First-principles data

1. wurtzite GaN [P63mc], B_Ga–Ca_Ga, charge 0, spin 1/2, about Cs symmetry, nucleus: Ga with 4 N at 1.95 Å, 3.46 Å from the atom with the most spin: HSE06 quadrupole coupling eQVzz/h of ⁶⁹Ga 1.30 MHz, field-gradient asymmetry η 0.23, net spin on the atom (in its Voronoi cell) -0.002 electrons, net s spin on the atom (in its PAW sphere) -0.001 electrons, net p spin on the atom (in its PAW sphere) -0.001 electrons